Calculated properties

cubic TaN(100)/monoclinic Sc2Si2O7(010) junction / r²SCAN+rVV10 / shortest distance across: 2.11 Å / interface dipole: 0.477 eV
rhombohedral Al2O3(01-12) grown on SiO2(100) [I-42d], lattice match 2 / r²SCAN+rVV10 with HSE06 band edges / valence offset (film less substrate): 1.05 eV / conduction offset (film less substrate): 1.42 eV
orthorhombic PbO(100) with a cubic Pd(111) overlayer / r²SCAN+rVV10 with HSE06 band edges (remark: this method failed a lab check: a barrier's change between two metals on one substrate) / electron barrier: 1.11 eV / hole barrier: 1.79 eV [measured: Pd on PbO: Schottky barrier for electrons = 0.96 eV (300 K)]
TaNiB (Pnma, #62) / r²SCAN / bulk modulus: 291 GPa